Simulation summary

Compound & Symmetry & Case & Method & Remark & Result \\
\hline
hexagonal Al1 Te1 & P6$_3$/mmc & - & AMSET without the carriers' screening of phonons (r²SCAN's bands fitted to HSE06's, with spin-orbit coupling) & - & ratio of POP to total scattering rate for electrons in the pristine crystal at T = 600 K 79 %; AMSET n-type PF_best/PF_worst at 600 K and the optimal doping for the best axis 1.5; maximum n-type power factor along the best axis at 600 K (AMSET) 36.2 μW/(cm K²); electrical conductivity σ calculated with AMSET for 10¹⁹ cm⁻³ electron doping at 600 K 75 S/cm; μ$_e$ (n = 10¹⁹ cm⁻³, 600 K, AMSET) 47 cm²/Vs \\
trigonal As2 Fe1 O6 & P$\bar{3}$1m & - & r²SCAN & - & atomic volume 10.1 Å³/atom \\
Ga4GeS4 & Pa-3 & - & HSE & - & computed smallest direct gap 2.87 eV \\
SrLa4Si3O13 & P63 & (0001) surface & r²SCAN & may be polar & surface energy σ 1.75 J m-2 \\
cubic Mo1 Tc2 Ti1(110) & Fm$\bar{3}$m & - & r²SCAN & - & surface energy σ 3.03 J m-2 \\
tetragonal Mg1 Sb2 Sn1 & I$\bar{4}$2d & - & r²SCAN's bands fitted to HSE06's (with spin-orbit coupling) & - & E$_g$ used (HSE06+SOC) 0.85 eV \\
orthorhombic Ag1 Sb1 Te1 & Pnma & temperature: 300 & HSE & - & lattice thermal conductivity along the most conductive direction at room temperature from the Boltzmann transport equation with HSE06 1.86 W/mK; average isotopically pure lattice thermal conductivity at room temperature (BTE, HSE06) 1.38 W/mK; Γ$_{4ph}$/Γ$_{total}$ of heat-carrying modes (300 K, BTE, HSE06) 26.0 %; Λ$_{50}$ at room temperature (phonon BTE, HSE06) 35.0 nm; HSE06 lattice thermal conductivity in the a direction at room temperature from the phonon BTE 1.05 W/mK; HSE06-BTE κ$_l$ ∥ b at room temperature 1.86 W/mK \\
tetragonal Ag5 Zn4(301) & I4/mmm & - & r²SCAN & - & workfunction 4.62 eV \\
orthorhombic Ga2 In3 Sr3 & Cmcm & - & r²SCAN & - & K$_0$ 39 GPa \\
triclinic Cs2 O2 Pb1 & P$\bar{1}$ & - & r²SCANh & - & computed smallest direct gap 2.71 eV; computed E$_{gap}$ with SO coupling 2.70 eV; mass density 5.84 g/cm^3; ΔE vs. competing phases -16 meV atom⁻¹ \\
triclinic O7 Si2 V2 & P$\bar{1}$ & - & r²SCAN+U & - & mean free path at which the normalized cumulative κ$_{ph}$ reaches 0.5 at room temperature in r²SCAN+U BTE calculations 25.7 nm; Γ$_{4ph}$/Γ$_{total}$ of heat-carrying phonons at room temperature (r2SCAN+U, BTE) 14.0 % \\
orthorhombic B1 Cl1 F4 Pb1 & Pmn2$_1$ & gap: HSE06 & the Bethe-Salpeter equation (on r²SCAN's bands, from HSE06's gap) & - & energy of the lowest optically active exciton (with E$_g$ from HSE06) 4.84 eV \\